DFT results

PBEsol run on Bi1 Li2 Sc1 (Fm3̄m) finished: formation energy per atom = -0.23 eV per atom
r²SCAN run on Ca1 Pd3 (Pm3̄m) finished: formation energy per atom = -0.52 eV per atom
r²SCAN run on BeB2P3 (Imm2) finished: formation energy per atom = -0.31 eV per atom
r²SCAN+rVV10 run on Lu2 O2 Sb1 (I4/mmm) finished: formation energy per atom = -2.95 eV per atom
PBE run on H3 Rh1 Y1 (Pm3̄m) finished: formation energy per atom = -0.56 eV per atom
r²SCAN+D4 run on Ga1 H2 N1 (P3̄m1) finished: formation energy per atom = -0.32 eV per atom
r²SCAN run on defect chalcopyrite zinc indium telluride finished: formation energy per atom = -0.51 eV per atom
r²SCAN+rVV10 run on LiBeF₃ (lithium trifluoroberyllate) (C2/c) finished: formation energy per atom = -3.41 eV per atom; vs experiment: LiBeF3 (phase not stated): formation enthalpy = -394.8 kcal/mol (298 K)
r²SCAN run on AgAlO2 (I-42d) finished: formation energy per atom = -2.10 eV per atom
r²SCAN run on In2 Li1 Mo1 Ti2 (P4/mmm) finished: formation energy per atom = -0.28 eV per atom
r²SCAN+rVV10 run on BaBiO2I (Cmcm) finished: formation energy per atom = -2.07 eV per atom
r²SCAN run on Cu1 Ga1 Ge2 P4 (I4̄2m) finished: formation energy per atom = -0.23 eV per atom
r²SCAN+D4 run on Br7 Nb3 Se1 (P3m1) finished: formation energy per atom = -1.16 eV per atom
r²SCAN run on BaPdH3 (I4/mcm) finished: formation energy per atom = -0.56 eV per atom
r²SCAN run on Ca3 Ga1 N3 (Cm) finished: formation energy per atom = -0.91 eV per atom
rev-vdW-DF2 run on NaOH (P4/nmm) finished: formation energy per atom = -1.37 eV per atom; vs experiment: NaOH (Cmcm): formation enthalpy = -425.61 kJ/mol (298.15 K)
BEEF-vdW run on Cs1 La2 Te3 (R3m) finished: formation energy per atom = -1.52 eV per atom
HSE06 run on Sr₃BC₂H (P4/mmm) finished: formation energy per atom = 0.00 eV per atom
r²SCAN run on Cu2P2SeS (Cc) finished: formation energy per atom = -0.23 eV per atom
r²SCAN+rVV10 run on ordered ReSe₀.₇₅S₁.₂₅ (P1) finished: formation energy per atom = -0.59 eV per atom
LDA run on Ga1 Tc2 Ti1 (Fm3̄m) finished: formation energy per atom = -0.28 eV per atom
PBEsol run on In1 Na1 Se2 (I4̄2d) finished: formation energy per atom = -0.77 eV per atom
r²SCAN run on Ba2 La1 O6 Sb1 (R3̄) finished: formation energy per atom = -2.86 eV per atom
r²SCAN run on Li7PbSi2 (R3m) finished: formation energy per atom = -0.26 eV per atom